Formula	Space group	Theory	ΔE_mix vs. P2/c InTaO4 and P2/c ScTaO4 [meV/atom]
ScInTa2O8	P2	r2SCAN	3.976